Computed values

* amorphous SiO2 with 1.4 free OH groups per square nanometre, ligand transfer O* + WOF4 → O-WOF3* + F*, which hands F to a top Si atom (originally bonded to 4 O), surface unit cell of 1.45 nm²: r2SCAN+rVV10 (remark: one patch of a glass that a learned potential made; the site is in a strained three-membered ring; the surface is metastable, as it has a lower form) F-Si distance at the transition state (a bond that the reaction forms) 1.87 Å, W-O distance at the transition state (a bond that the reaction forms) 2.11 Å, W-F distance at the transition state (a bond that the reaction breaks) 2.04 Å, lower bound on the transition state's imaginary frequency 121 cm-1